Computed values

DFT (PBEsol) predicts that BaNi$_{2}$Zn$_{3}$Al$_{6}$ [P6/mmm, #191] has a net magnetic moment μ of 0.0 μB/atom.

r²SCAN+rVV10 gives HgAlCl$_{4}$ [P$\bar{1}$, #2] a formation energy per atom of -1.5 eV per atom.

HSE06 hybrid DFT predicts that CaBiO$_{2}$I [Cmcm, #63] has a computed energy gap of 3.8 eV.

DFT (PBEsol) gives ZrAl$_{2}$Si [I4/mmm, #139] an electron-phonon-coupling-weighted log-average phonon energy of 18.9 meV, a clean-limit London penetration depth of 51 nm, a ξ$_{clean}$ of 193 nm, a relative spread of the superconducting gap Δ$_{k}$ across the Fermi surface of 86 % and a λ × mean-squared phonon energy of 326 meV².

Boltzmann equation in PET-MAD, on a structure that the potential relaxed and DFT didn't predicts that Tl$_{4}$HfSe$_{4}$ [C2/m, #12] (temperature: 300) has a relative coherence contribution to the lattice thermal conductivity at room temperature (BTE, machine-learned potential) of 13 %, a relative weight of the four-phonon channel in the scattering of phonons that carry heat, from MLIP-based Boltzmann transport at room temperature of 18 % and a MFP below which phonons contribute 50% of κ$_{lat}$ at room temperature (ML potential, BTE) of 10.1 nm.

r2SCAN meta-GGA predicts that KGa$_{5}$Sn$_{8}$O$_{16}$ [I$\bar{4}$, #82] has an electronic contribution to the dielectric constant from r2SCAN of 3.44.

HSE06 hybrid DFT gives Hg$_{5}$Cl$_{4}$ [C2/m, #12] a computed energy gap of 2.7 eV.

r2SCAN meta-GGA gives Nb$_{2}$O$_{3}$BrCl$_{3}$ [Pna2$_{1}$, #33] a formation energy per atom of -2.1 eV per atom.

r2SCAN meta-GGA gives BaNiO3-type barium titanium selenide a degree of current spin polarization (negative when minority-spin dominated) of 0.0 %.

Boltzmann equation in r²SCAN gives Ho$_{3}$SbO$_{3}$ [C2/m, #12] (temperature: 300) a κ$_{l}$,avg at room temperature (r²SCAN) of 2.27 W/(m K), a lattice thermal conductivity along the least conductive direction at room temperature (BTE, r2SCAN) of 1.77 W/(m K), a lattice thermal conductivity anisotropy ratio κ$_{max}$/κ$_{min}$ at room temperature (BTE, r2SCAN) of 1.75, a mode-averaged phonon linewidth normalized by frequency at room temperature with the r2SCAN meta-GGA of 3.8 % and a fractional contribution of intermode tunnelling to κ$_{ph}$ at room temperature from the phonon Boltzmann equation in r2SCAN of 11 %.

r2SCAN meta-GGA predicts that SrCd(SeCN)$_{4}$ [P$\bar{1}$, #2] has a formation energy per atom of -0.1 eV per atom.

HSE06 hybrid DFT predicts that ZnPtTeO$_{6}$ [P312, #149] has a mean atomic volume of 11 Å³ per atom.

r²SCAN+D4 predicts that Zr$_{2}$N$_{2}$IBr [Pmm2, #25] has a net magnetic moment μ of 0.0 μB/atom.

phonons alone in PBEsol, at 300 K gives Ba$_{4}$AlGe$_{3}$ [Pmm2, #25] a 300 K mean free path of conduction electrons of 3.3 nm.

r2SCAN meta-GGA predicts that Sb$_{2}$Se$_{2}$S [P2$_{1}$/m, #11] has a net magnetic moment μ of 0.0 μB/atom.

r²SCAN+rVV10 predicts that K2NaBP2 [P4/mbm] has a formation energy per atom of -0.5 eV per atom.